DFT results

[WC] Al2SrC2 (P-3m1), (0001)-plane biaxial strain: +2.4%, cell clamped out of plane: energy difference ΔE with respect to the unstrained lattice = 15.01 meV/atom, mean in-plane stress σ∥ (positive = tensile) = 6.649 GPa
[vdW-DF3-opt1] ordered Mg0.5Hg0.5Te (P-4m2): calculated E_gap = 0.55 eV
[r²SCAN] ZnMg2O3 (I4/mmm): directionally averaged lattice thermal conductivity κL at 300 K = 20.73 W m-1 K-1, phonon thermal conductivity κph in the plane normal to c at 300 K = 23.91 W m-1 K-1, mean phonon thermal conductivity κph at 300 K, excluding phonon-isotope scattering = 21.42 W m-1 K-1
[MACE-MPA-0 (machine-learned potential)] Mg2CdZn2Se5 (I-4m2): wavenumber of the lowest-lying optical phonon at the Brillouin zone centre (negative if imaginary) = 37.44 cm⁻¹